Computed values

Compound, Symmetry, System, Method, Result
Y3Cu2Ga7, R-3m, -, r2SCAN, density of electronic states g(E) within roughly 0.4 eV on either side of the Fermi level 0.316 states/eV per atom
Ca2Co3O8, C2/m, "substitutional Cl impurity at the O site (site 1 of 3), 1 in 16", r2SCAN, density of electronic states g(E) within roughly 0.4 eV on either side of the Fermi level 0.284 states/eV per atom; spin polarization near the Fermi level -90.01 %; total spin moment ms of the cell 5 μB; maximum spin magnetic moment on a single atom 0.721 μB